DFT results

Formula & Symmetry & Case & Functional & out-of-plane strain normal to (0001) [%] \\
\hline
trigonal Mo4S3Se3Te2 & P3m1, trigonal & +2.4% (0001) biaxial strain & PBE+D3(BJ) & -0.927 \\